Q: What does r2SCAN+rVV10 give for AlGa3Te2SeS in #156 (remark: doubtful: it includes the strain energy of another functional's geometry)?
A: The mixing enthalpy with respect to P3m1 Ga4Te2SeS and P3m1 Al4Te2SeS is 15.84 meV/atom.